Task: estimate the LAK result for ordered RbAl0.5In0.5BiH in Pm, monoclinic (remark: doubtful: it includes the strain energy of another functional's geometry).
Answer: E_mix (ref. RbInBiH and RbAlBiH, both P3m1) 2.484 meV/atom